crystal; symmetry; case; theory; remark; lowest thermodynamically stable charge state [e]
corundum-type gallia; -; point defect Pt(i); HSE06; "a lower state may be missing; a further charge may be stable; this method missed its lab check"; 0.00
ordered Hf0.5Zr0.5O2; No. 4; point defect Ta(Zr), alloy with ordered site occupancies; r2SCAN with HSE06 band edges; this method missed its lab check; -3
ordered Ga0.125Al0.875N; No. 8; point defect C(Al), ordered alloy, Wyckoff position 4b, coordinated by 4 N at an average distance of 1.89 Å; HSE06; "a charge may not be stable; a further charge may be stable; this method missed its lab check"; -3
1T-hafnium disulphide; -; point defect Sr(Hf); r2SCAN+rVV10 with HSE06 band edges; a further charge may be stable; -2
rhombohedral yttrium oxide fluoride; -; point defect Ag(Y); HSE06; "a charge may not be stable; a lower state may be missing; the carriers may be the host's own; a further charge may be stable"; -4
cubic Y2O3; Ia-3; Fe on Y's site, on the 8a site with 6 O neighbours at a mean 2.28 Å; r2SCAN with HSE06 band edges; "the carriers may be the host's own; a charge may not be stable; this method missed its lab check"; -2
beta-trisilicon tetranitride; No. 176; point defect P(Si); DD-RSH-CAM; "the carriers may be the host's own; a charge may not be stable; this method missed its lab check"; -5
ordered Ga0.875Al0.125As; No. 216; point defect Fe(i), alloy with ordered site occupancies; HSE06; "a lower state may be missing; a further charge may be stable; this method missed its lab check"; 0.00
Al7BN8; No. 8; point defect Cr(B), alloy with ordered site occupancies; DD-RSH-CAM; "the carriers may be the host's own; a charge may not be stable; this method missed its lab check"; -3
ZrSiO4; I41/amd; Ta on Si's site; DD-RSH-CAM; "a charge may not be stable; the carriers may be the host's own; a further charge may be stable; this method missed its lab check"; -5
ordered In0.125Al0.875N; No. 8; point defect Pd(In), alloy with ordered site occupancies; r2SCAN with HSE06 band edges; a charge may not be stable; -3
ordered In0.75Al0.25As; No. 215; point defect Ir(In), alloy with ordered site occupancies; DD-RSH-CAM; -; -1
ordered PbZr0.5Ti0.5O3; No. 160; point defect Fe(Pb), Wyckoff 3a site, 9-fold coordinated by O, mean neighbour distance 2.77 Å; DD-RSH-CAM; "a lower state may be missing; the carriers may be the host's own; a charge may not be stable; a further charge may be stable; this method missed its lab check"; -2
rock-salt lead sulphide; -; point defect W(Pb); HSE06; "a further charge may be stable; this method missed its lab check"; 0.00
ordered In0.25Al0.75As; No. 215; point defect Re(Al), alloy with ordered site occupancies; DD-RSH-CAM; -; -1
2H-molybdenum(IV) selenide; -; point defect Ir(Mo); r2SCAN+rVV10 with HSE06 band edges; "a lower state may be missing; a further charge may be stable"; -1
ordered Ga0.5Al0.5Sb; No. 115; point defect Cr(Ga), alloy with ordered site occupancies; HSE06; "a charge may not be stable; this method missed its lab check"; -2